Task: estimate the r2SCAN+rVV10 result for the reaction O-H* + TaCl5 → O-TaCl4* + HCl (first ligand exchange) on hydroxylated alpha-Al2O3 (0001) surface with 15.3 bridging OH groups per square nanometre (1.37 nm² surface cell) (remark: this method missed its lab check on barriers; a lower path may exist; the path ends above the lowest product, and the step's own rise may be far lower).
Answer: overall energy barrier including desorption (largest rise from any state to a later one) 0.94 eV

Q: What does r2SCAN+rVV10 on rescaled rev-vdW-DF2 geometries give for inward diffusion of B at the Al/Ru-terminated RuAl(110) surface (1.3 B atoms/nm², from its most stable site up to 2.15 Å deep to that 2.15 to 4.3 Å deep) (remark: not checked against measurements; the slab may have a lower magnetic state)?
A: The overall activation energy (no ZPE) is 1.45 eV.

Task: estimate the ωB97M-V//r2SCAN+rVV10 result for the ligand transfer F* + B(CH3)3 → CH3* + BF(CH3)2, which hands CH3 to a top Mg atom (originally bonded to 5 F) on (110) MgF2 surface (1.58 nm² surface cell) (remark: r2SCAN+rVV10 missed its lab check on barriers; a lower path may exist; the product has a lower form).
Answer: overall barrier including desorption (largest rise from any state to a later one) 3.12 eV

Task: estimate the BEEF-vdW on rescaled rev-vdW-DF2 geometries result for near-surface diffusion of O deeper into Si/Ti-terminated TiSi(210) (axes b < c < a, the most weakly bound atom of an adsorbed layer of 10.3 O atoms/nm² (10 per cell), with the others left on the surface, from its most stable site up to 2.15 Å deep to that 2.15 to 4.3 Å deep) (remark: not checked against measurements).
Answer: overall activation energy (no ZPE) 2.90 eV

Task: estimate the HSE06-D3(BJ)//r2SCAN+rVV10 result for the reaction H* + H* → H2(g) (recombinative desorption; both atoms leave one Si atom) with both atoms from the first of two neighbouring top atoms that aren't dimerised (SiH-H and SiH-H) on H/Si(001)-(2×1) with ε∥ = −1.5% (2.29 nm² surface cell) (remark: r2SCAN+rVV10 missed its lab check on barriers; a higher saddle may lie on the way; includes a rearrangement after desorption).
Answer: overall energy barrier including desorption (largest rise from any state to a later one) 1.83 eV

Q: What does rev-vdW-DF2 give for N out-diffusion at the Al/Rh-terminated RhAl(110) surface (absorbed N (up to 2.15 Å deep) to adsorbed, each in its lowest-energy site, 1.3 atoms/nm²) (remark: not checked against measurements)?
A: The overall activation energy (no ZPE) is 0.28 eV, the ΔE_ZPE (transition state minus initial state) is -0.02 eV and the preexponential factor A at 300 °C is 6.7e+12 s⁻¹.

Task: estimate the RPBE//r2SCAN+rVV10 result for the reaction O-H* + Ta(NtBu)(NEtMe)3 → O-Ta(NtBu)(NEtMe)2* + HNEtMe (first ligand exchange) on α-cristobalite SiO2(101) with 4.9 single silanols per nm² (1.63 nm² cell) (remark: r2SCAN+rVV10 missed its lab check on barriers; no saddle was found; the barrier from the intact adsorbed state is unknown).
Answer: overall energy barrier including desorption (largest rise from any state to a subsequent one) 0.17 eV

Task: estimate the r2SCAN+rVV10 result for the etch step *TaBr + *Br → TaBr2(g) (the Ta is an adatom, and takes Br from the terrace) on Ta(110) with 3.3 Br/nm² on the terrace (1.23 nm² surface cell) (remark: not checked against measurements; the open-shell product is less sure; the saddle may be that of another motion).
Answer: overall barrier including desorption (largest rise from any state to a later one) 5.90 eV

Q: What does r2SCAN+rVV10 on rescaled rev-vdW-DF2 geometries give for outward H diffusion at the Al-terminated (110) surface of γ-TiAl (indices of the four-atom cell, 1.5 H atoms/nm², from its most stable site 2.15 to 5 Å deep to that up to 2.15 Å deep) (remark: not checked against measurements; the slab may have a lower magnetic state)?
A: The overall activation energy (no ZPE) is 0.61 eV.

Q: What does rev-vdW-DF2//r2SCAN+rVV10 give for the ligand transfer F* + B(CH3)3 → CH3* + BF(CH3)2, which hands CH3 to a top Al atom (originally bonded to 6 F) on (01-12) surface of α-AlF3 at its hexacoordinate site (1.92 nm² surface cell) (remark: r2SCAN+rVV10 missed its lab check on barriers; a higher saddle may lie on the way; a more strongly bound state lies off this path; the saddle may be that of another motion)?
A: The overall barrier including desorption (largest rise from any state to a later one) is 1.10 eV.

Task: estimate the rev-vdW-DF2//r2SCAN+rVV10 result for the etch step *RuO3 + *Cl → RuO3Cl(g) (the Ru is an adatom, and takes Cl from the terrace) on Ru(10-10) with 1.1 Cl/nm² on the terrace (0.92 nm² surface cell) (remark: not checked against measurements; its electronic state is in doubt; r2SCAN+rVV10's magnetism here may be an artefact; the open-shell product is less sure; the saddle may be that of another motion).
Answer: overall barrier including desorption (largest rise from any state to a later one) 7.82 eV

Q: What does rev-vdW-DF2 give for carbon out-diffusion at the Si-terminated MnP-type RhSi(011) surface (axes b < a < c, 1.3 C atoms/nm², from its most stable site up to 2.15 Å deep to that on the surface) (remark: not checked against measurements; a lower route may have been missed)?
A: The overall activation energy (no ZPE) is 0.51 eV, the ΔE_ZPE (transition state minus initial state) is -0.05 eV and the preexponential factor A at 300 °C is 1.1e+13 s⁻¹.

Task: estimate the r2SCAN+rVV10 result for the reaction O-Ti(NMe2)3* + H2O → O-Ti(NMe2)2(OH)* + HNMe2 (co-reactant's ligand exchange; following O-H* + Ti(NMe2)4 → O-Ti(NMe2)3* + HNMe2; the grafted Ti is bonded to two O of the surface) on a-InGaZnO4 with 6.9 OH/nm² (1.16 nm² surface cell) (remark: this method missed its lab check on barriers; a higher saddle may lie on the way; one patch of a glass that a learned potential made; the path ends above the lowest product, and the step's own rise may be far lower).
Answer: overall energy barrier including desorption (largest rise from any state to a later one) 1.06 eV

Q: What does rev-vdW-DF2 give for outward diffusion of H at the ferromagnetic Co(0001) surface (the most weakly bound atom of an adsorbed layer of 10.5 H atoms/nm² (5 per cell), with the others left on the surface, from its most stable site up to 2.15 Å deep to that on the surface) (remark: not checked against measurements)?
A: The overall activation energy (no ZPE) is 0.18 eV, the ΔE_ZPE (transition state minus initial state) is 0.03 eV and the preexponential factor A at 300 °C is 9.4e+12 s⁻¹.

Q: What does r2SCAN+rVV10 give for the etch step *OH + *OH → *O + H2O(g) (H2O forming from OH and a neighbouring OH; once the site has reacted with 2 HCl) on bare tetragonal SrTiO3(001), TiO2-ended (1.21 nm² cell) (remark: not checked against measurements; a better way to the gas may need less; the initial surface may have a lower form)?
A: The overall barrier including desorption (largest rise from any state to a later one) is 2.08 eV.

Task: estimate the RPBE on rescaled rev-vdW-DF2 geometries result for nitrogen in-diffusion at W(110) (weakest-bound atom of a 10.5 atoms/nm² N adlayer (6 per supercell), from its preferred adsorption site to its preferred subsurface site in the top 2.15 Å, others still adsorbed) (remark: not checked against measurements; the saddle leads to a state with another adatom moved).
Answer: overall activation energy (no ZPE) 1.93 eV

Q: What does RPBE//r2SCAN+rVV10 give for the ligand transfer F* + Ga(NMe2)3 → NMe2* + GaF(NMe2)2, which hands NMe2 to a top Ga atom (originally bonded to 5 F) on GaF3(01-12) at its fivefold site (2.01 nm² cell) (remark: r2SCAN+rVV10 missed its lab check on barriers; a higher saddle may lie on the way; a lower path may exist; other bonds change too; the saddle may be that of another motion)?
A: The overall barrier including desorption (largest rise from any state to a later one) is 0.73 eV.

Task: estimate the RPBE//r2SCAN+rVV10 result for the reaction O-H* + ZrCp(NMe2)3 → O-Zr(C5H5)(NMe2)2* + HNMe2 (first ligand exchange) on hydroxylated ZnO (wurtzite) (0001), 5.6 bridging OH/nm^2 (1.08 nm² surface cell) (remark: r2SCAN+rVV10 missed its lab check on barriers; other bonds change too; the path ends above the lowest product, and the step's own rise may be far lower; the polar slab has an unscreened field).
Answer: overall energy barrier including desorption (largest rise from any state to a later one) 0.84 eV

Q: What does r2SCAN+rVV10 on rescaled rev-vdW-DF2 geometries give for Cl diffusion into the Al-terminated Al3Ti(110) surface (1.4 Cl atoms/nm², from the most stable surface site to the most stable site 2.15–5 Å below the surface) (remark: not checked against measurements; the saddle leads to a state with a displaced host atom)?
A: The overall activation energy (no ZPE) is 6.02 eV.

Q: What does rev-vdW-DF2 give for near-surface diffusion of F deeper into Ni/Si-terminated NiSi(010) (cell axes with b < a < c, weakest-bound atom of 5.2 F/nm² adsorbed (3 per cell), the other adatoms kept on the surface, from the most stable surface site into the most stable site within the top 2.15 Å) (remark: not checked against measurements; the saddle leads to a state with a displaced host atom)?
A: The overall activation energy (no ZPE) is 3.85 eV.

Q: What does RPBE//r2SCAN+rVV10 give for the ligand transfer F* + Zn(C2H5)2 → C2H5* + ZnF(C2H5), which hands C2H5 to a top Li atom (originally bonded to 5 F) on (100) LiF surface (1.18 nm² surface cell) (remark: r2SCAN+rVV10 missed its lab check on barriers; a higher saddle may lie on the way; no saddle was found)?
A: The overall barrier including desorption (largest rise from any state to a later one) is 2.66 eV.

Task: estimate the HSE06-D3(BJ)//r2SCAN+rVV10 result for the etch step *OH + *OH → *O + H2O(g) (H2O forming from OH and a neighbouring OH; once the site has reacted with 2 HF) on adsorbate-free m-HfO2(-111) (1.31 nm² surface cell) (remark: not checked against measurements; a better way to the gas may need less; a higher saddle may lie on the way; other bonds change too; the initial surface may have a lower form; the reference surface relaxed to a lower form; the saddle covers only a later part of the step).
Answer: overall barrier including desorption (largest rise from any state to a later one) 3.07 eV

Q: What does RPBE on rescaled rev-vdW-DF2 geometries give for F diffusing outward at the Mo(111) surface (5.8 fluorine adatoms per square nanometer (3 per cell), all left on the surface but the most weakly bound, which reaches its best buried site no deeper than 2.15 Å from its best site 2.15 to 4.3 Å down) (remark: not checked against measurements)?
A: The overall activation energy (no ZPE) is 0.30 eV.

Q: What does r2SCAN+rVV10 on rescaled rev-vdW-DF2 geometries give for near-surface diffusion of F deeper into Si/Ti-terminated Ti5Si3(0001) (weakest-bound atom of a 10.4 atoms/nm² F adlayer (5 per supercell), from its preferred adsorption site to its preferred subsurface site in the top 2.15 Å, others still adsorbed) (remark: not checked against measurements; the slab may have a lower magnetic state; metastable, as a structure with one of the layer's atoms under the surface lies lower)?
A: The overall activation energy (no ZPE) is 1.20 eV.